DFT results

* Tutton salt Tl₂Cu(SeO₄)₂·6H₂O, (010) surface plane, O-terminated, with H beneath: r²SCAN outer atoms move out from slab middle (O) -0.21 Å
* AlTiAu₂ in Fm3̄m, (110) surface plane, AlTiAu2-terminated, with AlTiAu2 beneath: r²SCAN outer atoms move out from slab middle (Au) 0.02 Å, outer atoms move out from slab middle (Ti) -0.07 Å, outer atoms move out from slab middle (Al) -0.08 Å
* CrMnO₄ in Cmcm, (112) surface plane, O-terminated, with O beneath: r2SCAN+U outer atoms move out from slab middle (O) 0.20 Å
* CdN₄H₁₂B₆O₁₀ in Fdd2, (100) surface plane, terminated by O (out of CdN₂O₂), with B (out of NH₃BO), O, B, half a plane of H, half a plane of O, half a plane of H, NH₃O (out of NH₃BO), HB, CdN₂O (out of CdN₂O₂) and HB beneath: r2SCAN+rVV10 outer atoms move out from slab middle (O) -0.18 Å
* C15 Laves phase Pt₂Ba, (100) surface plane, terminated by half a plane of Pt, with Ba beneath: r²SCAN outer atoms move out from slab middle (Pt) -0.31 Å
* FeTa₂B₂ in P4/mbm, (201) surface plane, B-terminated, with Ta beneath: r²SCAN outer atoms move out from slab middle (B) -0.06 Å
* Ru₂CaGe₂ in I4/mmm, (103) surface plane, Ru-terminated, with Ge beneath: r²SCAN outer atoms move out from slab middle (Ru) -0.09 Å
* Bi2TeO6 in Cmce, (001) surface, ending in half a plane of Bi2Te over O: r²SCAN outer atoms move out from slab middle (Te) -0.34 Å
* ScF₃ in Pm3̄m, (110) surface plane, terminated by half a plane of F, with ScF beneath: r²SCAN outer atoms move out from slab middle (F) 0.33 Å
* Sb₂TeSe₂ in R3̄m, (011̄5) surface plane, Se-terminated, with Sb₂Te beneath: r2SCAN+rVV10 outer atoms move out from slab middle (Se) -0.09 Å
* Sc3CuS in Cmcm, (100) surface, ending in Sc3CuS over Sc3CuS: r²SCAN outer atoms move out from slab middle (Sc) -0.16 Å, outer atoms move out from slab middle (Cu) -0.19 Å, outer atoms move out from slab middle (S) 0.17 Å
* CsNiF3 in R-3m, (10-11) surface, ending in half a plane of CsF over Cs: r2SCAN+U outer atoms move out from slab middle (F) -0.27 Å, outer atoms move out from slab middle (Cs) -0.11 Å